Experiment gives unstrained FeCO3 (calcite type, R-3c) an ordered moment of 5 μB (for Fe, neutron diffraction). PBEsol gives siderite (FeCO3) [R-3c] (biaxial ε_∥ = -2%, (11-20) plane) an electronic density of states near the Fermi level (within about 0.2 eV) of 0.847 states/eV per atom, a DOS spin polarization near E_F of -100 %, a maximum local spin moment of 3.342 μB, an E(ε) − E(0) of 3.997 meV atom⁻¹ and a mean biaxial stress (tension positive) of -3.573 GPa.

PBE predicts that W6MoN7 [Cm] (under uniaxial strain of -0.5% in the [010] direction) has a largest N–ligand distance in the first coordination shell of 2.244 Å and a strain averaged over the two transverse directions of 0.124 %.